DFT results

1. C (space group Fd-3m), S-S pair (S_C–S_C), charge -1, spin 1/2, about Cs symmetry, nucleus: C with 4 C at 1.43 to 1.60 Å and 1 S at 2.08 Å, 2.08 Å from the atom with the most spin: r2SCAN on HSE06 geometries Voronoi atomic spin population ρ 0.015 electrons
2. cassiterite (SnO2), Ir incorporated on the Sn sublattice (Ir_Sn), charge +1, spin 1, about D2h symmetry, nucleus: Sn with 6 O at 2.05 to 2.09 Å, 3.21 Å from the atom with the most spin, mean of 2 alike: PBEsol on HSE06 geometries Voronoi atomic spin population ρ -0.002 electrons
3. zinc-blende GaP (space group F-43m), Cu incorporated on the Ga sublattice (Cu_Ga), charge -1, spin 1/2, about C1 symmetry, nucleus: P with 1 Cu at 2.30 Å and 3 Ga at 2.34 to 2.36 Å, 2.3 Å from the atom with the most spin: DFT-HSE06 Voronoi atomic spin population ρ 0.225 electrons, s-orbital spin population in the atom's PAW sphere 0.014 electrons, p contribution to the site's PAW-sphere spin magnetisation 0.129 electrons, N_d↑ − N_d↓ in the atom's PAW sphere -0.001 electrons
4. A-type La2O3, Al-Al pair (Al_La–Al_La), charge +1, spin 1/2, about C1 symmetry, nucleus: La with 7 O at 2.35 to 2.81 Å, 2.81 Å from the atom with the most spin, mean of 2 alike: DFT-HSE06 Voronoi atomic spin population ρ -0.005 electrons, p contribution to the site's PAW-sphere spin magnetisation -0.001 electrons, N_d↑ − N_d↓ in the atom's PAW sphere -0.002 electrons